According to PBEsol ΔSCF on r2SCAN+rVV10 geometries, a surface Al atom (bonded to 2 F and 3 O; 1.6 Å below the adsorbate-free surface's top heavy atom; one of 2 alike) beside reacted BCl3 (split into BCl2 (on O) and Cl (on Al)) on amorphous Al2O3 with 7.2 F per nm² (coverage 0.90 per nm²) (remark: its lab check passed, but had no case like this; one small patch, and a learned potential made the glass; the surface is metastable, as it has a lower form; other products may be lower) has a core-level Al 2p3/2 binding-energy shift (relative to the substrate's own line) of 0.72 eV.